According to DFT-PBEsol, interstitial Cu at the Σ13 (510)[001] symmetric tilt grain boundary in diamond-cubic Si (charge 0, one solute atom per 1.51 nm²) (remark: not checked against measurements; a carrier is delocalized, so it depends on the cell's size) has a ΔE_seg for the lowest-energy segregation site, bulk Si interstitial reference (negative = attractive) of -0.41 eV.